Computed values

hydroxylated m-HfO₂(001) at a bridging OH coverage of 7.6 nm⁻², F atom (bonded to Xe) of intact adsorbed XeF2, coverage 0.95 per nm² / r2SCAN+rVV10 (remark: at best metastable, as a reacted form is lower) / d(F–Xe) 1.97 angstrom / height h above the top non-H atom of the adsorbate-free slab 3.7 angstrom